PBEsol predicts that La₂ScAlO₆ [Pm, No. 6] has a volume of 14.9 Å³ per atom. r²SCAN gives ordered SnSe₀.₂₅Te₀.₇₅ [P4/mmm, No. 123] a volume of 31.1 Å³ per atom.